1. Ag3Se4Cl (R3m): HSEsol calculated smallest direct band-gap energy Eg,dir 1.55 eV, calculated Eg^SOC 1.41 eV, density 5.32 g cm⁻³, energy relative to competing phases 22 meV per atom
2. Mo2VO6 (P42/mnm): DFT-HSE06 calculated smallest direct band-gap energy Eg,dir 0.46 eV